Simulation summary

According to HISS, intermetallic Ag3InCu2Sn2 [Amm2, orthorhombic] (remark: doubtful: it relaxed to a cell whose proportions differ from the given one's by over 8%) has an atomic volume of 19 Å3/atom.
According to PET-OMAD-S (machine-learned potential), the silver copper hafnium selenide AgCuHfSe3 [Cmcm, orthorhombic] has an atomic volume of 20 Å3/atom.
According to HSE06, HfTaTiSi6 [P2] has an atomic volume of 15 Å3/atom.
According to r²SCAN, HgCd3S3Se [R3m, rhombohedral] has an atomic volume of 26 Å3/atom.
According to PBEsol, the cesium sodium rhodium fluoride Cs2NaRhF6 [Fm-3m, cubic] ((001)-plane biaxial strain: +3%) has an atomic volume of 17 Å3/atom.
According to PET-OMat-S (machine-learned potential), AlB2PAs2 [Imm2] (+3.6% uniaxial strain along [010]) has an atomic volume of 16 Å3/atom.
At the HSE06 level, Sc4Al3N7 [R3m] shows an atomic volume of 10 Å3/atom.
According to TPSS, TaW5 [Cmmm] has an atomic volume of 16 Å3/atom.
According to PBEsol, GaAl3BAs5 [R3m] (-0.75% biaxial strain in the (0001) plane) has an atomic volume of 21 Å3/atom.
According to rVV10, MgTl2Se4 [R-3m] has an atomic volume of 29 Å3/atom.
According to AM05, intermetallic WMnCoGa [I4/mmm, tetragonal] has an atomic volume of 12 Å3/atom.
At the PET-MAD-S 1.6 (machine-learned potential) level, AgBiSeF2 [Cmcm] shows an atomic volume of 22 Å3/atom.